First-principles data

vdW-DF-cx run on Os3O6Br5Cl (space group Fmm2) (remark: doubtful: it includes the strain energy of another functional's geometry) finished: ΔE_mix vs. I4/mmm OsO2Cl2 and I4/mmm OsO2Br2 = 0.287 meV per atom